At the HSE06 level, F$_{4}$PdRa (space group Cmc2$_{1}$) shows a calculated smallest direct gap of 3.73 eV.
According to PBE, RbIF6 (space group R-3) has a calculated smallest direct gap of 4.11 eV.
According to r2SCAN, Ba$_{4}$Co$_{2}$O$_{10}$Sr$_{3}$ (space group Immm) has a calculated smallest direct gap of 0.61 eV.
At the HSE06 level, Na$_{2}$O$_{5}$Si$_{2}$ (space group Ccc2) shows a calculated smallest direct gap of 6.32 eV.
At the HSEsol level, Cu$_{3}$PS$_{4}$ (space group I-42m) shows a calculated smallest direct gap of 2.44 eV, a mass density of 4.29 g/cm^3 and an energy relative to the most stable decomposition products of 9 meV per atom.
At the r2SCANh level, CuGaSe$_{4}$Zn$_{2}$ (space group I-4) shows a calculated smallest direct gap of 1.61 eV, a mass density of 5.42 g/cm^3 and an energy relative to the most stable decomposition products of 6 meV per atom.
At the HSE06 level, CsRb3(CN2)2 (space group P-3m1) shows a calculated smallest direct gap of 3.71 eV.
At the HSEsol level, Cs$_{2}$Pt$_{3}$Se$_{4}$ (space group R-3m) shows a calculated smallest direct gap of 2.52 eV, a mass density of 7.03 g/cm^3 and an energy relative to the most stable decomposition products of -34 meV per atom.
At the r2SCAN level, BaTe2O6 (space group Cmcm) shows a calculated smallest direct gap of 2.94 eV.
According to HSE06, CsLiS (space group Cmce) has a calculated smallest direct gap of 3.86 eV.
At the HSE06 level, K2BaHgSb2 (space group Pmc21) shows a calculated smallest direct gap of 0.33 eV.
According to r2SCAN, GdKO$_{2}$ (space group R-3m) has a calculated smallest direct gap of 4.23 eV.